Calculated properties

With PBE, we obtain for H₄NiO₁₀PdS₂ in P1̄, No. 2 a mean Pd–neighbor distance (6 nearest neighbors) of 2.357 angstrom.